{"formula": "unpassivated MgO(100) surface", "case": "reaction Mg(CF3COO)* + CF3COOH(g) → Mg(CF3COO)2* + H* (on O) at a top Mg atom (originally bonded to 5 O), 1.41 nm² surface cell", "xc": "HSE06-D3(BJ)//r2SCAN+rVV10", "remark": "not checked against measurements; a state may be metastable", "ΔE_uptake of the ligand [eV]": -0.99}
{"formula": "bare, unpassivated (110) NiAl", "case": "surface Ni atom (bonded to 6 Al and 4 Ni, and to Ta of the adsorbate; 0.1 Å below the adsorbate-free surface's top heavy atom) beside intact adsorbed TaF5, adsorbed at a surface density of 1.08 × 10¹⁴ per cm²", "xc": "RPBE ΔSCF on r2SCAN+rVV10 geometries", "remark": "its lab check passed, but had no case like this", "Ni 2p3/2 XPS peak position on a Fermi-referenced binding-energy scale calibrated with one measured line [eV]": 853.32, "Ni 2p3/2 relative binding energy (substrate line set to zero) [eV]": 0.45}